Computed values

DFT (r2SCAN) predicts that ZrScP4 (P6/mmm) has a volume of 16.5 Å³/atom.